{"compound": "Be5Os3Si", "space_group": "#189", "method": "r²SCAN", "magnetic moment [μB per atom]": 0.0}
{"compound": "NaC9", "space_group": "Cmmm", "method": "r2SCAN+rVV10", "magnetic moment [μB per atom]": 0.0}
{"compound": "AlB2-type B2Ti", "method": "PBE", "magnetic moment [μB per atom]": 0.0}
{"compound": "Al2CeLaO6", "space_group": "#155", "method": "r2SCAN+U", "remark": "the magnetic order is undecided", "magnetic moment [μB per atom]": 0.1}
{"compound": "AuLaPd", "space_group": "#62", "method": "r²SCAN", "magnetic moment [μB per atom]": 0.0}
{"compound": "Sm3B2N4", "space_group": "Immm", "method": "PBE", "remark": "4f moments left out", "magnetic moment [μB per atom]": 0.0}
{"compound": "CuP2", "space_group": "P21/c", "method": "PBE", "magnetic moment [μB per atom]": 0.0}
{"compound": "InMo4O6", "space_group": "P4/mbm", "method": "r²SCAN", "magnetic moment [μB per atom]": 0.0}
{"compound": "Be2SiW2", "space_group": "#139", "method": "r²SCAN", "magnetic moment [μB per atom]": 0.0}
{"compound": "Ca2Fe2O5", "space_group": "#5", "method": "r2SCAN+U+rVV10", "magnetic moment [μB per atom]": 0.0}
{"compound": "Ho5Tl3", "space_group": "#140", "method": "r²SCAN", "remark": "4f moments left out", "magnetic moment [μB per atom]": 0.0}
{"compound": "HoS2Zr", "space_group": "#194", "method": "PBE", "remark": "4f moments left out", "magnetic moment [μB per atom]": 0.0}
{"compound": "Cr2MnSe4", "space_group": "#227", "method": "r2SCAN+rVV10", "magnetic moment [μB per atom]": 1.6}
{"compound": "Fr2SnAs2", "space_group": "Ibam", "method": "r2SCAN+rVV10", "magnetic moment [μB per atom]": 0.0}
{"compound": "ZnMnWBr7", "space_group": "C2/m", "method": "r2SCAN+U+rVV10", "remark": "the magnetic order is undecided", "magnetic moment [μB per atom]": 0.5}
{"compound": "Ba2Sr3O5", "space_group": "I4/mmm", "method": "r2SCAN+rVV10", "magnetic moment [μB per atom]": 0.0}